Computed values

When SrCrMnP2 in I-4m2 is calculated with r²SCAN, the nearest neighbours (Cr–P) is 2.40 Å, the nearest neighbours (Mn–P) is 2.40 Å and the nearest neighbours (Sr–P) is 3.29 Å.
When ReIr2 in Cmcm is calculated with r²SCAN, the colour CIELAB (L*) is 82, the colour CIELAB (a*) is 0.00, the colour CIELAB (b*) is -1 and the colour CIELAB (C*) is 1.